Q: What does PET-OMat-S (machine-learned potential) give for La2RhNiB2N2 (P-4m2)?
A: The mean atomic volume is 14 A^3/atom.

Task: estimate the r²SCAN result for tetragonal Tl2InBi3 (P4/mmm).
Answer: density of states N(E) averaged over approximately E_F ± 0.2 eV 0.448 states/eV per atom